Computed values

BNiPd in Pmn2_1, (100) surface plane, thickness t = 7.7 Å by GGA-PBE → work function φ 4.98 eV
AgAl4 in R-3m, (10-11) surface plane, thickness t = 10.0 Å by GGA-PBEsol → work function φ 4.26 eV